Calculated properties

Calculations on an O atom (neighbours Zn at 1.99 Å (which has 4 O), In at 2.01 Å (5 O), In at 2.18 Å (6 O); 3.32 Å from the defect) at an O vacancy (charge 0; the missing O was bonded to 1 In and 3 Zn; nearest metals Zn at 1.6 Å, In at 1.7 Å, Zn at 1.8 Å, Zn at 2.8 Å and Zn at 3.3 Å) in amorphous InGaZnO$_{4}$ (broadened by 1 eV, energy scale aligned to the experimental peak of ZnO) with LAK with a full core hole on r²SCAN geometries (remark: such values missed their lab check; a learned potential made the glass; includes a lasting rearrangement of the glass) yield an E$_{onset}$ (O K-edge, σ = 0.25 Mb) of 530.72 eV, an O K-edge XAS centroid (528–548 eV) of 538.30 eV, a position of the 1st of 4 absorption peaks at the O K edge of 532.6 eV, a position of the 2nd of 4 oxygen K-edge absorption peaks of 535.1 eV, a photon energy at the 3rd of 4 O K-edge absorption maxima of 537.4 eV and a photon energy of the 4th of 4 absorption maxima at the oxygen K edge of 539.4 eV.